Computed values

Task: estimate the r2SCAN+rVV10 result for monoclinic BaSrPb2I8 (P2/m, No. 10).
Answer: shortest Pb–I distance 3.22 Å, shortest Sr–I distance 3.25 Å and shortest Ba–I distance 3.40 Å

Task: estimate the r2SCAN+rVV10 result for rhombohedral Ca7SBr12 (R-3, No. 148).
Answer: effective mass of holes in the a–b plane 2.9 m₀ and m*h,∥c 4.2 m₀

Q: What does r2SCAN+rVV10 give for C3H6BiI2NS2 (C2/c)?
A: The occupation n_2p per N atom is 2.8, the centroid of the occupied N 2p PDOS (E_VBM = 0) is -5.06 eV, the occupation n_1s per H atom is 0.6, the centroid of the occupied H 1s PDOS (E_VBM = 0) is -5.22 eV, the occupation n_6s per Bi atom is 2.0 and the centroid of the occupied Bi 6s PDOS (E_VBM = 0) is -9.66 eV.

Q: What does r2SCAN meta-GGA give for tetragonal Ta4NbRh5 (P4/mmm, No. 123)?
A: The ρλ figure of merit along the worst transport axis is 8.24 ×10⁻¹⁶ Ω m².

Task: estimate the r2SCAN meta-GGA result for monoclinic VAuGa (C2/m, No. 12).
Answer: occupation n_4p per Ga atom 2.4 and DOS-weighted average of E − EF over occupied Ga 4p states -3.85 eV

Task: estimate the r2SCAN+rVV10 result for tetragonal Sr8P5H (I-4, No. 82).
Answer: mean Bader atomic volume of strontium 20.7 Å3, mean Bader atomic volume of phosphorus 40.1 Å3 and mean Bader atomic volume of hydrogen 22.1 Å3

Q: What does r2SCAN meta-GGA give for monoclinic LaPtO3 (P2_1/m, No. 11)?
A: The ΔEf is -2.14 eV per atom.

Task: estimate the r2SCAN meta-GGA result for W3Al (Cmcm).
Answer: D(EF) with spin-orbit interaction 0.24 per eV per atom and E_coh with spin-orbit coupling 6.60 eV per atom

Q: What does r2SCAN meta-GGA give for V2Co2Zn (P4/mbm)?
A: The Vzz at the V nucleus is 3.71 ×10²¹ V/m², the EFG asymmetry (V) is 0.50, the V quadrupolar coupling magnitude is 4.66 MHz, the max. NQR freq. (V) is 0.973 MHz, the Vzz at the Co nucleus is 2.77 ×10²¹ V/m² and the EFG asymmetry (Co) is 0.28.

Task: estimate the r2SCAN+rVV10 result for full-Heusler Na2TlSb.
Answer: mean Bader charge on sodium atoms 0.80 e, mean Bader charge on thallium atoms -0.10 e and mean Bader charge on antimony atoms -1.50 e

Task: estimate the r2SCAN meta-GGA result for orthorhombic La2Ir2Cu (Immm, No. 71).
Answer: ρλ figure of merit along the worst transport axis 22.9 ×10⁻¹⁶ Ω m²

Task: estimate the r2SCAN meta-GGA result for La3Rh4In7 (C2/m).
Answer: average volume per atom 22.7 A^3/atom

Task: estimate the HSE06 hybrid DFT result for CaBiFe2O6 (R3).
Answer: theoretical bandgap 0.33 eV

Q: What does r2SCAN meta-GGA give for recoil-free γ-ray resonance absorption by antimony-121 in tetragonal MgCu4Sb2 (P4_2/mnm, No. 136)?
A: The Sb isomer shift δ (vs. InSb) is 1.11 mm/s, the antimony nuclear quadrupole coupling e²Qq is -6.20 mm/s, the Vzz at the Sb nucleus is 14.1 ×10²¹ V/m² and the EFG asymmetry (Sb) is 0.60.

Q: What does r2SCAN meta-GGA give for Ti4CoRh (P4/mmm)?
A: The average volume per atom is 14.8 A^3/atom.

Q: What does r2SCAN meta-GGA give for cubic WFe4Pd (F-43m, No. 216)?
A: The imaginary part of the interband dielectric function at 0.5 eV is 46, the imaginary part of the interband dielectric function at 0.75 eV is 73, the imaginary part of the interband dielectric function at 1 eV is 59, the imaginary part of the interband dielectric function at 1.25 eV is 46, the imaginary part of the interband dielectric function at 1.5 eV is 34 and the imaginary part of the interband dielectric function at 2 eV is 27.

Q: What does r2SCAN meta-GGA give for tetragonal YAgIn5 (P4/mmm, No. 123) (remark: metallic, and in good metals electrons carry most of the heat)?
A: The electron thermal conductivity ke at 300 K (WF law) is 36 W m⁻¹ K⁻¹, the B/G ratio is 3.16, the longitudinal sound velocity is 3.35 km s⁻¹, the shear wave velocity is 1.58 km s⁻¹, the Debye velocity is 1.78 km s⁻¹, the characteristic Debye temperature Θ is 182 K and the theoretical minimum κL is 0.43 W m⁻¹ K⁻¹.

Task: estimate the r2SCAN meta-GGA result for ScHf2N3 (P-3m1).
Answer: Fermi-level density of states 0.24 per eV per atom

Q: What does r2SCAN+rVV10 give for C16H13BBrNO2 (P21)?
A: The E_hull is 265 meV per atom, the E_coh per atom is 5.21 eV per atom and the mass density is 1.68 g/cc.

Q: What does r2SCAN meta-GGA give for cubic Yb2Ru2O7 (Fd-3m, No. 227)?
A: The PDOS(EF) of ytterbium 5d orbitals per eV per atom of Yb is 0.031, the PDOS(EF) of ytterbium 4f orbitals per eV per atom of Yb is 3.42, the PDOS(EF) of ruthenium 4d orbitals per eV per atom of Ru is 0.74 and the PDOS(EF) of oxygen 2p orbitals per eV per atom of O is 0.14.

Q: What does r2SCAN meta-GGA give for tetragonal GdNi2B2C (I4/mmm, No. 139)?
A: The mean Bader atomic volume of gadolinium is 14.9 Å3, the mean Bader atomic volume of nickel is 11.8 Å3, the mean Bader atomic volume of boron is 6.5 Å3 and the mean Bader atomic volume of carbon is 13.6 Å3.

Task: estimate the r2SCAN+rVV10 result for orthorhombic CeCmPo6 (Amm2, No. 38).
Answer: D(EF) with spin-orbit interaction 0.32 per eV per atom

Q: What does r2SCAN+rVV10 give for orthorhombic Sm8CrTe13Cl (Cmc2_1, No. 36)?
A: The Cl quadrupolar coupling magnitude is 6.39 MHz and the max. NQR freq. (Cl) is 3.51 MHz.

Task: estimate the r2SCAN meta-GGA result for tetragonal Y2Ir3ZnGe4 (P-4m2, No. 115).
Answer: occupation n_4d per Y atom 2.1, DOS-weighted average of E − EF over occupied Y 4d states -2.68 eV, occupation n_5d per Ir atom 8.2, DOS-weighted average of E − EF over occupied Ir 5d states -3.05 eV, occupation n_3d per Zn atom 9.9 and DOS-weighted average of E − EF over occupied Zn 3d states -7.81 eV